Lu<sub>3</sub>InC (Pm-3m, No. 221), +0.8% equibiaxial strain in (110) / r²SCAN / V/N 21.9 A^3/atom
Rb<sub>2</sub>SrSn<sub>2</sub>S<sub>4</sub> (C2/m, No. 12), +1% equibiaxial strain in (001) / GW (G0W0@HSE06) / calculated bandgap 1.97 eV
In<sub>5</sub>Ga<sub>2</sub>PSb<sub>6</sub> (R3m, No. 160), +2% equibiaxial strain in (0001) / r²SCAN / (0001) out-of-plane strain -1.055 %
C5RuSe5 (C2/c) / rVV10 / effective mass of electrons 2.71 m₀